Calculated properties

CaPd<sub>3</sub>Au<sub>2</sub> in P6/mmm | r2SCAN meta-GGA | mean atoms-in-molecules (AIM) basin volume for Ca 14.1 Å3 | mean atoms-in-molecules (AIM) basin volume for Pd 19.3 Å3 | mean atoms-in-molecules (AIM) basin volume for Au 20.9 Å3
AgGa<sub>3</sub>Al<sub>2</sub> in C2/m | r2SCAN meta-GGA | mean atoms-in-molecules (AIM) basin volume for Ag 19.1 Å3 | mean atoms-in-molecules (AIM) basin volume for Ga 18.4 Å3 | mean atoms-in-molecules (AIM) basin volume for Al 15.1 Å3
Sr<sub>2</sub>Mn<sub>2</sub>O<sub>5</sub> in Cmmm | r²SCAN+U | mean atoms-in-molecules (AIM) basin volume for Sr 15.9 Å3 | mean atoms-in-molecules (AIM) basin volume for Mn 9.6 Å3 | mean atoms-in-molecules (AIM) basin volume for O 13.0 Å3
Cs<sub>2</sub>OsCl<sub>6</sub> in Fm-3m | r²SCAN+rVV10 | mean atoms-in-molecules (AIM) basin volume for Cs 34.6 Å3 | mean atoms-in-molecules (AIM) basin volume for Os 13.7 Å3 | mean atoms-in-molecules (AIM) basin volume for Cl 29.1 Å3